Calculated properties

## a-InGaZnO4 model prepared by cooling at 3 K/ps, 96 O atoms, defect-free, melt-quenched sample 4
r2SCAN meta-GGA results
remark: not checked against measurements; a learned potential made the glass
mean initial-state ΔE_B(O 1s) for the 10 sites with 2 Ga + 1 Zn coordination (zero at the mean of all O sites): -0.04 eV
mean initial-state ΔE_B(O 1s) for the 6 sites with 1 Ga + 2 Zn coordination (zero at the mean of all O sites): -0.17 eV
mean initial-state ΔE_B(O 1s) for the 3 sites with 1 Ga + 3 Zn coordination (zero at the mean of all O sites): 0.24 eV
mean initial-state ΔE_B(O 1s) for the 8 sites with 2 In + 1 Ga coordination (zero at the mean of all O sites): -0.17 eV
mean initial-state ΔE_B(O 1s) for the 4 sites with 2 In + 2 Ga coordination (zero at the mean of all O sites): 0.21 eV
average initial-state O 1s XPS chemical shift from the overall mean binding energy for the 14 atoms coordinated to 2 In, 1 Ga and 1 Zn: 0.09 eV